DFT results

r²SCAN predicts that WZr3Se4Te4 (space group P3m1) (remark: doubtful: it includes the strain energy of another functional's geometry) has a ΔEf of -0.8 eV atom⁻¹.